DFT results

4H-Br2Cd was studied in r2SCAN+rVV10, where its energy separation between the two highest valence bands equals 0.00 eV.
ordered Ba0.5Ca0.5Br2 [P2/c, monoclinic] was studied in r2SCAN+rVV10, where its energy separation between the two highest valence bands equals 0.00 eV.
Within r2SCAN meta-GGA, La3O11TaTi2 [Pmc21, orthorhombic] is found to have an energy separation between the two highest valence bands of 0.00 eV.
Within r2SCAN meta-GGA, O2SSc2 [P63/mmc, hexagonal] is found to have an energy separation between the two highest valence bands of 0.00 eV.
Within r2SCAN meta-GGA, CaO3S [P21/m, monoclinic] is found to have an energy separation between the two highest valence bands of 0.04 eV.
Within r2SCAN meta-GGA, Cs2ZrW3O12 [C2] is found to have an energy separation between the two highest valence bands of 0.01 eV.
CaO2 [C2/c, monoclinic] was studied in r2SCAN meta-GGA, where its energy separation between the two highest valence bands equals 0.14 eV.
Ag2F8Zn [P4/mcc, tetragonal] was studied in r2SCAN meta-GGA, where its energy separation between the two highest valence bands equals 0.00 eV.